Calculated properties

| Formula | Space group | System | Method | Result | experiment |
|---|---|---|---|---|---|
| Ti<sub>9</sub>H<sub>2</sub> | R3m | no spin | r2SCAN | density 4.47 g/cm³; cohesive energy 4.37 eV/atom; states at Fermi level 0.706 per eV per atom | - |
| NbRh<sub>4</sub>Ga<sub>3</sub> | P4/mmm | - | r2SCAN | density 10.39 g/cm³; energy above competing phases 56 meV/atom; cohesive energy 5.24 eV/atom; states at Fermi level 0.76 per eV per atom | - |
| K<sub>2</sub>Ti<sub>4</sub>O<sub>9</sub> | P-3c1 | - | r2SCAN | density 3.54 g/cm³; energy above competing phases 57 meV/atom; cohesive energy 6.13 eV/atom | - |
| Nd<sub>2</sub>HfBO<sub>2</sub>N<sub>3</sub> | Pnma | - | r2SCAN | density 7.98 g/cm³; energy above competing phases 238 meV/atom | - |
| Rh | Amm2 | - | PBEsol | density 12.32 g/cm³; energy above competing phases 79 meV/atom; states at Fermi level 1.29 per eV per atom | Rh (cubic, Fm-3m): density 12.4 g/cm³ |
| BaMgSiO<sub>4</sub> | P6<sub>3</sub> | - | r2SCAN | density 4.00 g/cm³; energy above competing phases 22 meV/atom; cohesive energy 5.99 eV/atom | - |
| Ca<sub>4</sub>Y<sub>2</sub>GeSe<sub>5</sub> | C2/m | - | r2SCAN | density 4.29 g/cm³; energy above competing phases 88 meV/atom; cohesive energy 4.77 eV/atom | - |
| ordered Hg<sub>0.25</sub>Zn<sub>0.75</sub>Te | Pmc2<sub>1</sub> | - | r²SCAN+rVV10 | density 6.35 g/cm³; energy above competing phases 15 meV/atom; cohesive energy 2.40 eV/atom | - |
| PaGe | Pnma | - | r2SCAN | density 11.02 g/cm³; energy above competing phases 108 meV/atom; cohesive energy 5.56 eV/atom; states at Fermi level 1.69 per eV per atom | - |
| Ag2HgSnTeS3 | Cm | - | r²SCAN+rVV10 | density 6.05 g/cm³; energy above competing phases 49 meV/atom; cohesive energy 3.03 eV/atom | - |
| RhCuAl2 | P4/mmm | - | r2SCAN | density 6.99 g/cm³; cohesive energy 4.83 eV/atom; states at Fermi level 0.269 per eV per atom | - |
| Li<sub>2</sub>Si<sub>2</sub>O<sub>5</sub> | Pbcm | - | r2SCAN | density 2.38 g/cm³; energy above competing phases -2 meV/atom; cohesive energy 5.80 eV/atom | Li2Si2O5 (phase not stated): density 2.45 g/cm³ (single crystal) |
| Sc<sub>3</sub>Hf<sub>4</sub>N<sub>8</sub> | R-3m | - | r²SCAN+rVV10 | density 9.05 g/cm³; energy above competing phases 110 meV/atom; cohesive energy 7.19 eV/atom; states at Fermi level 0.07 per eV per atom | - |
| NiB<sub>36</sub>N<sub>36</sub> | C2/m | - | vdW-DF-cx | density 2.40 g/cm³; energy above competing phases 75 meV/atom | - |
| TaNi<sub>4</sub>Bi | P4/nmm | - | r2SCAN | density 11.21 g/cm³; energy above competing phases 5 meV/atom; cohesive energy 5.03 eV/atom; states at Fermi level 0.29 per eV per atom | - |
| BiInS3 | P321 | - | r²SCAN+rVV10 | density 5.54 g/cm³; energy above competing phases 55 meV/atom; cohesive energy 3.45 eV/atom | - |
| Mn(SO<sub>4</sub>)<sub>2</sub> | P-3 | - | r²SCAN+U+rVV10 | density 3.21 g/cm³; energy above competing phases 24 meV/atom | - |
| Ge2ClF3 | P213 | - | r²SCAN+rVV10 | density 3.81 g/cm³; energy above competing phases 33 meV/atom; cohesive energy 3.89 eV/atom | - |
| TiWC<sub>2</sub> | R3m | - | r2SCAN | density 10.32 g/cm³; energy above competing phases 38 meV/atom; cohesive energy 7.54 eV/atom; states at Fermi level 0.04 per eV per atom | - |
| Cu2BeSiTe4 | I-42m | - | r²SCAN+rVV10 | density 5.66 g/cm³; cohesive energy 3.54 eV/atom | - |
| TiInB | P-3m1 | - | r2SCAN | density 6.54 g/cm³; energy above competing phases 96 meV/atom; cohesive energy 5.02 eV/atom; states at Fermi level 0.52 per eV per atom | - |
| KCa<sub>2</sub>PdSbO<sub>6</sub> | C2/c | - | r²SCAN+rVV10 | density 4.76 g/cm³; energy above competing phases 67 meV/atom; cohesive energy 4.82 eV/atom | - |
| CuInSe<sub>2</sub> | C2/c | - | r²SCAN+rVV10 | density 5.63 g/cm³; energy above competing phases 81 meV/atom; cohesive energy 3.50 eV/atom | CuInSe2 (I-42d): cohesive energy 3.239 eV per atom (mass spectrometry); CuInSe2 (tetragonal, I-42d): density 5.78 g/cm³ |
| TiCoB<sub>3</sub> | Cmcm | - | r2SCAN | density 5.66 g/cm³; cohesive energy 6.35 eV/atom; states at Fermi level 0.177 per eV per atom | - |